| crystal | symmetry | theory | result |
|---|---|---|---|
| Sm3Cu3Sb4 | I-43d | r2SCAN meta-GGA | average Bader volume per Sm atom 19.0 Å3; average Bader volume per Cu atom 15.9 Å3; average Bader volume per Sb atom 30.2 Å3 |
| ScV4Mn5 | P4/mmm | r2SCAN meta-GGA | average Bader volume per Sc atom 12.8 Å3; average Bader volume per V atom 12.2 Å3; average Bader volume per Mn atom 16.9 Å3 |
| CaLa2Bi9 | P4/mmm | r²SCAN+rVV10 | average Bader volume per Ca atom 15.4 Å3; average Bader volume per La atom 24.0 Å3; average Bader volume per Bi atom 33.7 Å3 |
| CrMnFeGa | F-43m | r2SCAN meta-GGA | average Bader volume per Cr atom 11.8 Å3; average Bader volume per Mn atom 12.0 Å3; average Bader volume per Fe atom 13.3 Å3; average Bader volume per Ga atom 14.2 Å3 |
| MgNb2Ru3 | P4/mmm | r2SCAN meta-GGA | average Bader volume per Mg atom 5.4 Å3; average Bader volume per Nb atom 12.8 Å3; average Bader volume per Ru atom 21.0 Å3 |
| CaSnB | P-6m2 | r2SCAN meta-GGA | average Bader volume per Ca atom 14.5 Å3; average Bader volume per B atom 18.5 Å3; average Bader volume per Sn atom 27.4 Å3 |
| NH4F | P-43m | r²SCAN+rVV10 | average Bader volume per N atom 12.1 Å3; average Bader volume per H atom 2.1 Å3; average Bader volume per F atom 13.7 Å3 |
| In3Te2Se2 | C2/m | r²SCAN+rVV10 | average Bader volume per In atom 19.3 Å3; average Bader volume per Te atom 38.1 Å3; average Bader volume per Se atom 30.2 Å3 |
| Ni12GeSb3 | P4/mmm | r2SCAN meta-GGA | average Bader volume per Ni atom 11.2 Å3; average Bader volume per Ge atom 12.8 Å3; average Bader volume per Sb atom 16.1 Å3 |
| Ni2Au2In | P4/mbm | r2SCAN meta-GGA | average Bader volume per Ni atom 11.3 Å3; average Bader volume per Au atom 19.9 Å3; average Bader volume per In atom 16.0 Å3 |
| PbPaF7 | P21/m | r2SCAN meta-GGA | average Bader volume per Pb atom 20.6 Å3; average Bader volume per Pa atom 15.1 Å3; average Bader volume per F atom 14.2 Å3 |
| La3Pt8Bi | R3m | r2SCAN meta-GGA | average Bader volume per La atom 19.4 Å3; average Bader volume per Pt atom 19.8 Å3; average Bader volume per Bi atom 23.0 Å3 |
| ScFe2BC | Cmcm | r2SCAN meta-GGA | average Bader volume per Sc atom 9.4 Å3; average Bader volume per Fe atom 10.7 Å3; average Bader volume per B atom 10.8 Å3; average Bader volume per C atom 12.1 Å3 |
| CaMg2Pd4Sn | R-3m | r2SCAN meta-GGA | average Bader volume per Ca atom 12.1 Å3; average Bader volume per Mg atom 6.1 Å3; average Bader volume per Pd atom 24.5 Å3; average Bader volume per Sn atom 18.7 Å3 |
| Pt2NiSi | Fmmm | r2SCAN meta-GGA | average Bader volume per Pt atom 16.9 Å3; average Bader volume per Ni atom 10.3 Å3; average Bader volume per Si atom 9.1 Å3 |
| AgInTe2 | Pna21 | r²SCAN+rVV10 | average Bader volume per Ag atom 25.5 Å3; average Bader volume per In atom 24.6 Å3; average Bader volume per Te atom 41.8 Å3 |
| Bi(SH)S | Pnma | r²SCAN+rVV10 | average Bader volume per Bi atom 22.7 Å3; average Bader volume per H atom 6.3 Å3; average Bader volume per S atom 27.5 Å3 |
| PbNb2O6 | R3 | r2SCAN meta-GGA | average Bader volume per Pb atom 23.6 Å3; average Bader volume per Nb atom 9.1 Å3; average Bader volume per O atom 13.6 Å3 |
| BaCa2Mg2Ga2 | R-3m | r2SCAN meta-GGA | average Bader volume per Ba atom 33.8 Å3; average Bader volume per Ca atom 17.2 Å3; average Bader volume per Mg atom 14.6 Å3; average Bader volume per Ga atom 56.5 Å3 |
| C8H6CdClN3O3S | P21 | r²SCAN+rVV10 | average Bader volume per Cl atom 30.9 Å3 |
| Cu2CoBr6 | Ibam | r²SCAN+U+rVV10 | average Bader volume per Cu atom 13.5 Å3; average Bader volume per Co atom 13.6 Å3; average Bader volume per Br atom 33.9 Å3 |
| monoclinic CoGe | - | r2SCAN meta-GGA | average Bader volume per Co atom 11.3 Å3; average Bader volume per Ge atom 14.6 Å3 |
| Zr3Fe8In | R3m | r2SCAN meta-GGA | average Bader volume per Zr atom 14.3 Å3; average Bader volume per Fe atom 14.5 Å3; average Bader volume per In atom 18.6 Å3 |
| Sc3NiPd2 | P-3m1 | r2SCAN meta-GGA | average Bader volume per Sc atom 10.9 Å3; average Bader volume per Ni atom 20.9 Å3; average Bader volume per Pd atom 24.7 Å3 |